Task: estimate the MEAM (force field) result for the (001) surface of CoNi in C2/m (7.5 Å film).
Answer: specific surface energy 1.83 J m-2

Q: What does GGA-PBEsol give for a neutral vacant W site (VW) (site 2 of 2) in monoclinic WTi2SiC4 in Pm, no. 6 (simulation box of 32 atoms)?
A: The density of states N(E) averaged over approximately EF ± 0.4 eV is 0.279 states/eV per atom.